TlDyTe₂ [R3̄m, No. 166]
functional: r2SCAN+rVV10
mean Tl on-site force constant: 25 N/m
mean Dy on-site force constant: 95 N/m
mean Te on-site force constant: 74 N/m